{"formula": "amorphous In-Ga-Zn-O (In:Ga:Zn = 1:3:6)", "case": "Zn atom (bonded to 4 O; 2.38 Å from the defect) at interstitial H (charge +1; as a hydroxyl; nearest metals Ga at 2.4 Å, Zn at 2.4 Å, Ga at 2.6 Å, In at 2.9 Å and Ga at 3.1 Å)", "xc": "r2SCAN meta-GGA", "remark": "such values missed their lab check; a learned potential made the glass", "⁶⁷Zn quadrupole coupling C_Q (eQV_zz/h) [MHz]": -22.3, "asymmetry ηQ of the quadrupole coupling tensor": 0.44}
{"formula": "gas-phase reaction BMe2I → BMe2 + I", "xc": "PBE0-D3(BJ)", "remark": "not checked against measurements", "BDE_298 [kJ/mol]": 352.3, "entropy change of the reaction at 298 K and 1 bar [J/(mol K)]": 132}
{"formula": "amorphous Al2O3 with 7.2×10¹⁴ OH/cm²", "case": "reaction O-H* + MoO2Cl2 → O-MoO2Cl* + HCl at a full inhibitor layer of 2,2,6,6-tetramethyl-3,5-heptanedione (enol) (bound by Hthd + OH* → C11H19O2* + H2O; 1.8 per nm²), less one molecule per cell,, surface cell area 1.11 nm²", "xc": "r2SCAN+rVV10", "remark": "one patch of a glass that a learned potential made; the slab has a lower form", "transition-state Bader charge of the reacting O atom [e]": -1.25, "transition-state Bader charge of the reacting H atom [e]": 0.53, "transition-state Bader charge of the reacting Mo atom [e]": 2.58, "transition-state Bader charge of the reacting Cl atom [e]": -0.64}
{"formula": "reaction Ti(N(CH3)2)2(NH3)Cl* → Ti(N(CH3)2)2(NH2)Cl* + H* on N/Ti-terminated TiN(100)", "xc": "harmonic transition-state theory on optB88-vdW//rev-vdW-DF2", "remark": "the same calculation in rev-vdW-DF2 missed its lab check on barriers", "log10 k_fwd (s⁻¹) at 200 °C": 5.9, "log10 k_fwd (s⁻¹) at 300 °C": 6.8, "log10 k_fwd (s⁻¹) at 400 °C": 7.5, "log10 of the backward rate constant in site⁻¹ s⁻¹ at 300 °C and unit coverages": 0.6}
{"formula": "O vacancy in the near-interface region of crystalline monoclinic HfO2(001) on amorphous SiO2", "case": "in monoclinic HfO2, 1.7 Å from interface 2, at a 3-Hf coordinated site", "xc": "r2SCAN meta-GGA", "remark": "one site in one model; not converged with the cell's size; the same calculation in HSE06 missed its lab check", "trap level Et(+2/+1) above EV of monoclinic HfO2 [eV]": 3.36}
{"formula": "an isolated pair of neutral Be and I atoms", "case": "lowest electronic state found, relative to the separate atoms", "xc": "scalar-relativistic ωB97M-V", "remark": "not checked against measurements", "interatomic potential energy U(r) at r = 0.125 Å [eV]": 9672.5, "interatomic potential energy U(r) at r = 0.15 Å [eV]": 7066.0, "interatomic potential energy U(r) at r = 0.2 Å [eV]": 4171.9, "interatomic potential energy U(r) at r = 0.25 Å [eV]": 2631.4, "interatomic potential energy U(r) at r = 0.35 Å [eV]": 1206.5, "interatomic potential energy U(r) at r = 0.4 Å [eV]": 872.6}
{"formula": "aqueous equilibrium [CeF4(H2O)4]⁻ ⇌ [CeF4(OH)(H2O)]²⁻ + 2 H2O + H⁺", "xc": "ωB97M-V/SMD//B3LYP-D4 with 12 explicit outer waters", "remark": "this method missed its lab check; the method's mean absolute error on like measurements is 1.6 log units", "pKa value at 25 °C": 13.0, "standard-state reaction Gibbs free energy (25 °C) [kJ/mol]": 74.2}
{"formula": "alpha-quartz SiO2", "case": "N interstitial defect, N↑ − N↓ equivalent to 0 μB at q = +1 and 1 μB at q = 0", "xc": "r2SCAN meta-GGA", "remark": "from an extrapolated curve; such barriers missed their lab check, and real ones can be far lower", "height of the crossing point above the initial-state minimum in the configuration coordinate diagram, electron capture at q = +1 [eV]": 2.38}
{"formula": "mono-F-terminated Si(100)-(2×1) (one F bonded to each dimer atom)", "case": "etch step (*Si)2(*SiF)Si• + PF5(g) → (*Si)2(*SiF)SiF + PF4(g) (the dangling bond taking F from PF5), 1.18 nm² supercell", "xc": "RPBE//r2SCAN+rVV10", "remark": "r2SCAN+rVV10 missed its lab check on barriers; its electronic state is in doubt; semilocal DFT tends to lower or remove radicals' barriers; the path was followed in a higher electronic state", "intrinsic activation energy (relative to the adsorbed reactant) [eV]": 0.83, "energy of the TS referenced to the separated reactants [eV]": 1.09, "reverse barrier from the adsorbed products [eV]": -0.02}
{"formula": "ZnO (wurtzite)", "case": "stress-free, single domain", "xc": "r2SCAN meta-GGA", "elastic constant C11 [GPa]": 210, "elastic constant C12 [GPa]": 129, "elastic constant C13 [GPa]": 113, "elastic constant C33 [GPa]": 221, "elastic constant C44 [GPa]": 38}
{"formula": "reaction RuO(cod)* → Ru(cod)* + O* on Ru(0001)", "case": "cod: 1,5-cyclooctadiene", "xc": "rev-vdW-DF2", "TS Ru···O distance (bond cleavage) [Å]": 3.07, "magnitude of the TS imaginary frequency with the slab atoms held fixed [1/cm]": 48, "net Bader charge on the adsorbate in the activated complex [e]": -0.68, "ZPE difference between transition state and initial state [eV]": -0.03}
{"formula": "elementary step cyclo[CH(SiCl2)CHCHCHCH]_ads → cyclo[CH(SiCl)CHCHCHCH]_ads + Cl_ads at the Si-terminated CoSi2(111) surface", "xc": "harmonic transition-state theory on RPBE//rev-vdW-DF2", "log10 k_fwd (s⁻¹) at 200 °C": 10.4, "log10 k_fwd (s⁻¹) at 300 °C": 10.9, "log10 k_fwd (s⁻¹) at 400 °C": 11.3, "log10 of the backward rate constant in site⁻¹ s⁻¹ at 300 °C and unit coverages": 10.7}